Computed values

At the DFT-PBEsol level, a platinum atom occupying an aluminum lattice site (Pt_Al) in Heusler MnFe2Al (25% Pt substitution) (remark: not the ground state) shows a DOS within ~0.4 eV of E_F of 1.344 states/eV per atom, a spin polarization near the Fermi level of 47.53 %, a net spin magnetic moment per cell of 9.957 μ_B and a maximum local spin moment of 2.311 μ_B.